Calculated properties

Q: What does HSE06 ΔSCF on r2SCAN geometries give for the V_O–Sn_Hf complex in monoclinic HfO₂ (charge +2, on the O site with 3 Hf at 2.04 to 2.14 Å, atom: Hf with 6 O at 2.03 to 2.19 Å, 2.3 Å from the defect) (remark: such values missed their lab check, which had only other elements; the frozen core may make Hf's shifts 10 to 20% too large)?
A: The Hf 4f core-level shift relative to the perfect crystal is 0.64 eV.

Q: What does PBEsol ΔSCF on HSE06 geometries give for a Hf atom (bonded to 7 O at 2.05 to 2.27 Å; 2.6 Å from the defect's centre; 1.0 Å into the monoclinic HfO2 from the interface) at an O vacancy with added 2 H (charge +4; 0.9 Å into the amorphous SiO2 from the interface) in a stack of monoclinic HfO2(001) on amorphous SiO2 (remark: atoms' shifts narrowly missed their lab check; one small model of the interface; includes a wider rearrangement of the stack; atoms move off their sites; the passivant doesn't stay bonded at the defect; the defect has rebonded away from its first site; the frozen core made Hf's shifts 21% too large in test molecules)?
A: The Hf 4f core-level shift relative to the mean binding energy inside the defect-free monoclinic HfO₂ is 1.38 eV, the initial-state part of the Hf 4f XPS chemical shift, measured from the mean line position within the monoclinic HfO₂ with the defect absent is 1.25 eV and the final-state contribution to the Hf 4f core-level shift relative to the average line inside defect-free monoclinic HfO₂ is 0.13 eV.

Q: What does HSE06 ΔSCF on r2SCAN geometries give for the point defect N_O in ordered Hf₀.₅Zr₀.₅O₂ (Pc) (polar orthorhombic phase, Hf and Zr in alternate (001) planes, charge +3, on the O site with 2 Zr at 2.04 to 2.16 Å and 1 Hf at 2.13 Å, atom: Hf with 6 O at 2.05 to 2.13 Å and 1 N at 2.19 Å, 2.2 Å from the defect) (remark: such values missed their lab check, which had only other elements; the frozen core may make Hf's shifts 10 to 20% too large)?
A: The Hf 4f core-level shift relative to the perfect crystal is 0.26 eV.

Task: estimate the r2SCAN ΔSCF on HSE06 geometries result for a Hf atom (bonded to 6 O at 1.97 to 2.49 Å; 3.8 Å from the defect's centre; 0.5 Å into the amorphous HfO2 from the interface) at an O vacancy (charge 0; 4.1 Å into the amorphous HfO2 from the interface) in a stack of amorphous HfO₂ film on amorphous Al₂O₃ (remark: atoms' shifts narrowly missed their lab check; one small model of the interface; the frozen core made Hf's shifts 21% too large in test molecules).
Answer: ΔEB(Hf 4f) relative to the same atom in the defect-free system -0.59 eV